| formula | system | method | remark | log10 of the reaction probability per collision from the gas (300 °C, if the layer doesn't block it) |
|---|---|---|---|---|
| dissociation of adsorbed (CH3)2NNH2 into adsorbed CH3N(CH2)NH2 and H on Mo(110) with 1.7 preadsorbed ethylbenzene molecules per nm² | 1.75 nm² cell, PhEt: ethylbenzene | harmonic transition-state theory on optB88-vdW//rev-vdW-DF2 | the same calculation in rev-vdW-DF2 missed its lab check on clean surfaces' barriers; the search may have missed a lower arrangement of the layer; any barrier to entering the layer is left out; may be too fast, as any rise to the separated fragments isn't counted | 0.0 |
| reaction Ru(CH2CHCH2)2(cod)* → Ru(cyclo[CCH2CH2CHCHCH2CH2CH])(CH2CHCH2)2* + H* on Ru(0001) precovered with 1.9 CH2CHCH2 per nm² | 1.59 nm² cell, cod: 1,5-cyclooctadiene | harmonic transition-state theory on optB88-vdW//rev-vdW-DF2 | the same calculation in rev-vdW-DF2 missed its lab check on clean surfaces' barriers; the barrier may be too high, as the path starts above the reactants' lowest state; any barrier to entering the layer is left out; may be too fast, as any rise to the separated fragments isn't counted | -3.4 |